Calculated properties

We ran MACE-MPA-0 (machine-learned potential) on YRh$_{2}$GaSi [P4/nmm] and found that its stiffness matrix element C44 is 35.83 GPa, its Voigt-Reuss-Hill Poisson ratio ν$_{VRH}$ is 0.370, its longitudinal sound velocity v$_{l}$ (polycrystalline) is 4.847 km/s, its polycrystalline transverse sound velocity is 2.201 km/s and its θ$_{D}$ from elastic constants is 285.9 K.

When GaAl5P5N [P3m1] is calculated with MS1, the m$_{e}$* is 0.32 m_0.

When Ir$_{7}$RhNi$_{2}$ [P3m1] (-1.5% strain applied along the [0001] axis) is calculated with GGA-PBEsol, the mean atomic volume is 13.3 A^3/atom.

When Be$_{3}$ZnS$_{3}$Te [Pm] is calculated with GGA-PBEsol, the directionally averaged hole effective mass (harmonic mean) is 0.329 m_0 and the median optical transition energy E$_{med}$ is 6.053 eV.